{"formula": "TiKS2", "sg": "R-3m", "case": "under biaxial strain of +1.5% in the (11-20) plane", "xc": "MACE-MPA-0 (machine-learned potential)", "volume [Å³/atom]": 21}
{"formula": "HgCdTe2", "sg": "P3m1", "xc": "MACE-MPA-0 (machine-learned potential)", "volume [Å³/atom]": 37}